Within DFT-r2SCAN, the (100) surface of LaIr2GeSi (I4mm) (4.1 Å film) is found to have an average distance from each atom to its closest neighbor of 2.440 Å, a film thickness t from the outermost nuclear positions of 3.310 Å and a shortest interatomic distance of 2.311 Å.
A neutral Ni-on-Ag antisite (NiAg) in tetragonal CoNi2AgAl4 (P4/mmm) (32-atom simulation cell) was studied in BEEF-vdW, where its electronic DOS in a window of about ±0.4 eV centered on the Fermi energy equals 0.450 states/eV per atom, its spin polarization near EF equals -12.80 % and its maximum site-projected spin moment equals 0.737 μ_B.
Mn on the Ta site (MnTa) in C14 Laves phase TaCo2 (1 of 12 replaced) was studied in DFT-r2SCAN, where its length of lattice vector a equals 4.766 Å, its unit-cell parameter c equals 7.780 Å, its average distance from the dopant site to its 16 nearest neighbors equals 2.799 Å and its ΔV/V (per-atom volumes) equals -0.565 %.
Within DFT-PBEsol, hexagonal Y2CuAs2 (P63/mmc) is found to have an atomic volume of 20.3 Å³ per atom.
Within r2SCAN+SOC, rhombohedral BaSrIrGa (R3m) is found to have a calculated band gap of 0.00 eV.
tetragonal Y3Pt2Ni(110) (P4/mmm) (d_slab = 12.1 Å) was studied in DFT-r2SCAN, where its average distance from each atom to its closest neighbor equals 2.854 Å, its film thickness t from the outermost nuclear positions equals 9.926 Å and its shortest interatomic distance equals 2.681 Å.
Within SCAN+rVV10, tetragonal BaSc2As2(101) (I4/mmm) (d_slab = 4.2 Å) (remark: doubtful: it includes the strain energy of another functional's geometry) is found to have a γ_surf of 0.92 J/m^2.
Within DFT-PBEsol, Sb on the Te site (SbTe) (site 3 of 3) in monoclinic ordered PbSe0.5Te0.5 (Pm) (1 of 6 replaced) is found to have a calculated gap between the highest occupied and lowest unoccupied levels of 0.000 eV.
Within LDA+SOC, the (11-20) surface of Li2UN2 (P-3m1) (8.6 Å film) (remark: doubtful) is found to have a vacuum work function of 2.90 eV.
Within r2SCAN+rVV10, Zn substituting for Cu in orthorhombic CuGeO3 (Pmma) (1 in 6) (remark: not the ground state; doubtful) is found to have a ΔE_sub of -1.70 eV.
ScZn2BiO6 (R3) was studied in r2SCAN50 (remark: doubtful), where its calculated maximum bandgap in the neighbourhood of the Fermi energy equals 6.205 eV.
monoclinic Ba2MgB2S6(100) (C2/m) (d_slab = 5.0 Å) was studied in DFT (LDA), where its conduction band minimum below the vacuum level equals 2.40 eV.